DFT results

Within r2SCAN meta-GGA, U3B2N3 in Cmmm (remark: the magnetic order is undecided) is found to have a magnetic moment per atom of 0.00 μB per atom.